Simulation summary

formula	system	functional	remark	Cu 2p3/2 core-electron binding energy (CEBE) from E_F on a scale anchored to one measured line [eV]	Cu 2p3/2 CLS relative to the substrate component [eV]
clean Cu(111) surface	surface Cu atom (bonded to 9 Cu, and to O of the adsorbate; 0.1 Å above the adsorbate-free surface's top heavy atom) beside intact adsorbed benzaldehyde, adsorption density 1.14 nm⁻²	RPBE ΔSCF on r2SCAN+rVV10 geometries	its lab check passed, but had no case like this	932.52	-0.29